First-principles data

We ran ωB97M-V//ωB97X-D3(BJ) on gaseous NbPhF4 (name: tetrafluoro(phenyl)niobium) and found that its Nb 4d share of the extra electron's orbital in the relaxed anion is 76 %, its F 2p share of the extra electron's orbital in the relaxed anion is 15 %, its share of the extra electron's orbital in the relaxed anion that lies outside the free atoms' occupied shells is 7 % and its root-mean-square radius of the extra electron's orbital in the relaxed anion is 1.3 Å.

When a defect pair of a chlorine dopant on an oxygen site and the hydrogen interstitial (Cl_O–H_i) in monoclinic zirconium oxide [P21/c] (charge +1, spin 1/2, on the O site with 3 Zr at a mean 2.09 Å, about C1 symmetry, nucleus: Zr with 6 O at 2.11 to 2.27 Å and 1 Cl at 2.44 Å, with the most spin) is calculated with r2SCAN on HSE06 geometries (remark: hardly checked against measurements for such a metal; this charge is never the stable one; much of the isotropic part may be the PAW potential's error; the isotropic part is numerically unsure by about 3 MHz; the orbital term is left out, and may be large; the isotropic part lacks core polarization; in a test radical the isotropic part was over 25% off the all-electron value), the isotropic ⁹¹Zr hyperfine coupling a is 70.1 MHz.

We ran DFT-HSE06 on a defect pair of a magnesium dopant on a hafnium site and a niobium dopant on a hafnium site (MgHf–NbHf) in baddeleyite-type hafnium dioxide (charge -2, spin 1/2, about C1 symmetry, nucleus: Hf with 7 O at 2.05 to 2.25 Å, 3.39 Å from the atom with the most spin) and found that its net spin on the atom (in its Voronoi cell) is 0.006 electrons and its net d spin on the atom (in its PAW sphere) is 0.006 electrons.

When the gas-phase ligand exchange RhCp(CO)2 + Al(CH3)3 → Rh(CH3)(CO)2 + Al(CH3)2Cp is calculated with ωB97X-D3(BJ), the reaction entropy at 298 K and 1 bar is 16.3 J/(mol K).